Sr4In2N (I41/amd): calculated and measured properties

### Density
| source | value | notes |
|---|---|---|
| experiment | 4.69 g/cm³ | tetragonal, calculated from X-ray cell |
| r²SCAN | 4.69 g/cm³ | calculated |
| r2SCAN+rVV10 | 4.76 g/cm³ | calculated |

### Lattice constant a
| source | value | notes |
|---|---|---|
| experiment | 5.24 Å | tetragonal |
| r²SCAN | 5.241 Å | calculated |

### Lattice constant c
| source | value | notes |
|---|---|---|
| experiment | 30.67 Å | tetragonal |
| r²SCAN | 30.64 Å | calculated |